DFT results

The N_i–V_Al complex in Al6Re (Cmcm) (vacancy on the 8f Al site, in another hole beside the vacant site) was studied in r2SCAN meta-GGA (remark: not checked against measurements), where its formation energy relative to that of another arrangement of the same pair equals -0.39 eV, its relative formation energy of N (most stable site = 0) under extreme Al-rich conditions, at which a native defect forms at no energy cost equals 1.44 eV, its relative formation energy of N (most stable site = 0) under extreme Re-rich conditions, at which a native defect forms at no energy cost equals 0.93 eV and its E_f − E_f,min for N sites at mid-range chemical potentials equals 1.15 eV.